DFT results

La5Ni6In11 (space group Cmmm) (r2SCAN structure, axes c < a < b) was studied in LAK + Boltzmann transport with a constant relaxation time (remark: the same calculation in r2SCAN missed its lab check on Hall coefficients for a constant mean free path; so anisotropic that a polycrystal's value can lie far from the mean), where its ordinary weak-field Hall coefficient at 295 K (negative if electron-like) (field along a) equals -1.56 ×10⁻¹⁰ m³/C, its ordinary weak-field Hall coefficient at 295 K (negative if electron-like) (field along b) equals 18.7 ×10⁻¹⁰ m³/C, its ordinary weak-field Hall coefficient at 295 K (negative if electron-like) (field along c) equals -1.25 ×10⁻¹⁰ m³/C and its ordinary weak-field Hall coefficient at 295 K (negative if electron-like) (averaged over directions) equals 5.30 ×10⁻¹⁰ m³/C.

Within r²SCAN with spin–orbit coupling + Boltzmann transport with a constant relaxation time, CaNiIn2 (space group Cmcm) (r2SCAN structure, axes a < c < b) (remark: the same calculation in r2SCAN missed its lab check on Hall coefficients for a constant mean free path; a component's sign depends on the scattering that is assumed) is found to have an ordinary weak-field Hall coefficient at 295 K (negative if electron-like) (field along a) of 1.00 ×10⁻¹⁰ m³/C, an ordinary weak-field Hall coefficient at 295 K (negative if electron-like) (field along b) of 3.00 ×10⁻¹⁰ m³/C, an ordinary weak-field Hall coefficient at 295 K (negative if electron-like) (field along c) of 0.036 ×10⁻¹⁰ m³/C and an ordinary weak-field Hall coefficient at 295 K (negative if electron-like) (averaged over directions) of 1.35 ×10⁻¹⁰ m³/C.

Heusler ScPd2Sn (space group Fm-3m) (r2SCAN structure) was studied in r²SCAN + Boltzmann transport with a constant mean free path (remark: this method missed its lab check), where its ordinary weak-field Hall coefficient at 295 K (negative if electron-like) equals 3.83 ×10⁻¹⁰ m³/C.

LaNiSi (space group I41md) (r2SCAN structure) was studied in r²SCAN + Boltzmann transport with a constant relaxation time (remark: this method missed its lab check on Hall coefficients for a constant mean free path; a component's sign depends on the scattering that is assumed), where its ordinary weak-field Hall coefficient at 295 K (negative if electron-like) (field along a) equals 4.93 ×10⁻¹⁰ m³/C, its ordinary weak-field Hall coefficient at 295 K (negative if electron-like) (field along c) equals 0.055 ×10⁻¹⁰ m³/C and its ordinary weak-field Hall coefficient at 295 K (negative if electron-like) (averaged over directions) equals 3.31 ×10⁻¹⁰ m³/C.

Within PBEsol + Boltzmann transport with a constant relaxation time, YPtAl (space group Pnma) (r2SCAN structure, axes b < a < c) (remark: the same calculation in r2SCAN missed its lab check on Hall coefficients for a constant mean free path; the mean Hall coefficient's sign depends on the scattering that is assumed) is found to have an ordinary weak-field Hall coefficient at 295 K (negative if electron-like) (field along a) of 3.64 ×10⁻¹⁰ m³/C, an ordinary weak-field Hall coefficient at 295 K (negative if electron-like) (field along b) of 0.779 ×10⁻¹⁰ m³/C, an ordinary weak-field Hall coefficient at 295 K (negative if electron-like) (field along c) of 4.39 ×10⁻¹⁰ m³/C and an ordinary weak-field Hall coefficient at 295 K (negative if electron-like) (averaged over directions) of 2.93 ×10⁻¹⁰ m³/C.

epsilon-zirconium(II) hydride (r2SCAN structure) was studied in LAK + Boltzmann transport with a constant relaxation time (remark: the same calculation in r2SCAN missed its lab check on Hall coefficients for a constant mean free path), where its ordinary weak-field Hall coefficient at 295 K (negative if electron-like) (field along a) equals -5.00 ×10⁻¹⁰ m³/C, its ordinary weak-field Hall coefficient at 295 K (negative if electron-like) (field along c) equals -11.8 ×10⁻¹⁰ m³/C and its ordinary weak-field Hall coefficient at 295 K (negative if electron-like) (averaged over directions) equals -7.28 ×10⁻¹⁰ m³/C.

1212-type TlSr2CaCu2O7 (r2SCAN structure) was studied in PBEsol + Boltzmann transport with a constant mean free path (remark: the same calculation in r2SCAN missed its lab check; a component's sign depends on the scattering that is assumed; so anisotropic that a polycrystal's value can lie far from the mean), where its ordinary weak-field Hall coefficient at 295 K (negative if electron-like) (field along a) equals -9.33 ×10⁻¹⁰ m³/C, its ordinary weak-field Hall coefficient at 295 K (negative if electron-like) (field along c) equals 0.126 ×10⁻¹⁰ m³/C and its ordinary weak-field Hall coefficient at 295 K (negative if electron-like) (averaged over directions) equals -6.18 ×10⁻¹⁰ m³/C.

Within PBEsol + Boltzmann transport with a constant relaxation time, Sr3Al2Ge2 (space group Immm) (r2SCAN structure, axes a < b < c) (remark: the same calculation in r2SCAN missed its lab check on Hall coefficients for a constant mean free path; so anisotropic that a polycrystal's value can lie far from the mean) is found to have an ordinary weak-field Hall coefficient at 295 K (negative if electron-like) (field along a) of 4.00 ×10⁻¹⁰ m³/C, an ordinary weak-field Hall coefficient at 295 K (negative if electron-like) (field along b) of -2.01 ×10⁻¹⁰ m³/C, an ordinary weak-field Hall coefficient at 295 K (negative if electron-like) (field along c) of 5.10 ×10⁻¹⁰ m³/C and an ordinary weak-field Hall coefficient at 295 K (negative if electron-like) (averaged over directions) of 2.36 ×10⁻¹⁰ m³/C.